Calculations on monoclinic GaSbCl₆ (P2₁/c) with r²SCAN+rVV10 yield a [101] hole mass of 2.8 m_e, a mh* along b of 4.3 m_e and a hole eff. mass (15° from [101̄]) of 10 m_e.

Calculations on V3Sb(PO4)6 (P1) with r2SCAN yield a spin splitting between the valence band edges of 1.58 eV and an onset of opposite-spin states above the bottom of the conduction band of 0.43 eV.

With r²SCAN shifted to the HSE06 gap, we obtain for tetragonal GaCo₂Nb₂Sb (I4̄2d) a zero-frequency electronic refractive index of 4.52, an ε_inf of 20.5, a n(589 nm) of 6.44, a birefringence in the long-wavelength limit of 0.008, a birefringence value (Δn) at λ = 589 nm of 0.076 and a direct-transition absorption onset at α = 1 × 10⁴ cm⁻¹ of 1.62 eV.

Calculations on CsKEu2Sb2 (P4mm) with r²SCAN+rVV10 yield a magnitude of the K quadrupole coupling constant of 0.796 MHz, a frequency of the uppermost K NQR line of 0.398 MHz, a Vzz(Eu) of 5.05 ×10²¹ V/m², a ηQ(Eu) of 0.07, a magnitude of the Eu quadrupole coupling constant of 110 MHz and a frequency of the uppermost Eu NQR line of 33.0 MHz.